Simulation summary

DD-r²SCANH run on MgSr2S3 (P-3m1) finished: calculated band gap Eg = 4.2 eV